Computed values

orthorhombic AgBr5GeK2 (space group #36) by r²SCAN+rVV10 -> 4p orbital population per Ge atom (occupied states) 1.6, 4p orbital population per Br atom (occupied states) 5.5, occupied Br 4p band center relative to the valence band maximum -2.42 eV
monoclinic AsLa6S2Se3 (space group #12) by r²SCAN+rVV10 -> 5d orbital population per La atom (occupied states) 2.1, 4f orbital population per La atom (occupied states) 0.2, centroid of the occupied La 4f PDOS (EF = 0) -2.38 eV, 4s orbital population per As atom (occupied states) 1.4, centroid of the occupied As 4s PDOS (EF = 0) -10.68 eV, 4p orbital population per As atom (occupied states) 3.7